compound & space group & case & theory & remark & result \\
\hline
NbPd2 & Immm, #71 & - & DFT (PBEsol) & not checked against measurements & ballistic-limit conductance per cross-sectional area, current crossing the (001) plane 0.601 ×10¹⁵ S/m²; ballistic-limit conductance per cross-sectional area, current crossing the (100) plane 1.11 ×10¹⁵ S/m²; ballistic-limit conductance per cross-sectional area, current crossing the (010) plane 0.957 ×10¹⁵ S/m²; ballistic-limit conductance per cross-sectional area, current crossing the (110) plane 1.08 ×10¹⁵ S/m²; ballistic-limit conductance per cross-sectional area, current crossing the (101) plane 1.08 ×10¹⁵ S/m²; ballistic-limit conductance per cross-sectional area, current crossing the (011) plane 0.901 ×10¹⁵ S/m² \\
ZrCu2P2 & P-3m1 & r2SCAN structure & DFT (r2SCAN) & - & ballistic-limit conductance per cross-sectional area, current crossing the (0001) plane 0.214 ×10¹⁵ S/m²; ballistic-limit conductance per cross-sectional area, current crossing the (10-10) plane 0.158 ×10¹⁵ S/m²; ballistic-limit conductance per cross-sectional area, current crossing the (11-20) plane 0.155 ×10¹⁵ S/m²; ballistic-limit conductance per cross-sectional area, current crossing the (10-11) plane 0.170 ×10¹⁵ S/m² \\